DFT results

When polar orthorhombic Hf0.5Zr0.5O2 (space group 29) with cation-site Gd at 12.5% and compensating O vacancies on 3.12% of the O sublattice ((001) layer strained biaxially by -2%, random alloy modelled by a single Hf14Zr14Gd4O62 SQS, no domain walls, long axis as 1 and polarization direction as 3, fluorite taken as the nonpolar reference) is calculated with GGA-PBEsol (remark: not checked against measurements), the elastic constant C11 is 374 GPa, the elastic constant C22 is 375 GPa, the elastic constant C33 is 399 GPa, the elastic constant C23 is 149 GPa, the elastic constant C13 is 138 GPa and the elastic constant C12 is 184 GPa.
When AlN (wurtzite), Ga content 12.5% and Gd content 12.5% of cation sites (cell and ions relaxed to zero stress, one Al36Ga6Gd6N48 SQS cell, single ferroelectric domain) is calculated with GGA-PBEsol (remark: not checked against measurements), the elastic constant C11 is 302 GPa, the elastic constant C12 is 130 GPa, the elastic constant C13 is 114 GPa, the elastic constant C33 is 290 GPa and the elastic constant C44 is 85 GPa.
When wurtzite-structure ZnO with 8.33% cation-site occupancy by gallium and 4.17% charge-compensating metal-site vacancies (cell and ions relaxed to zero stress, one Zn42Ga4O48 SQS cell, single ferroelectric domain) is calculated with r²SCAN (remark: not checked against measurements), the elastic constant C11 is 191 GPa, the elastic constant C12 is 113 GPa, the elastic constant C13 is 98 GPa, the elastic constant C33 is 196 GPa and the elastic constant C44 is 37 GPa.
We ran DFT-LDA on polar orthorhombic Hf0.5Zr0.5O2 (space group 29) with cation-site Y at 6.25% and compensating O vacancies on 1.56% of the O sublattice ((111) layer strained biaxially by -2%, random alloy modelled by a single Hf15Zr15Y2O63 SQS, no domain walls, long axis as 1 and polarization direction as 3, fluorite taken as the nonpolar reference) (remark: not checked against measurements) and found that its elastic constant C11 is 427 GPa, its elastic constant C22 is 405 GPa, its elastic constant C33 is 386 GPa, its elastic constant C23 is 144 GPa, its elastic constant C13 is 158 GPa and its elastic constant C12 is 194 GPa.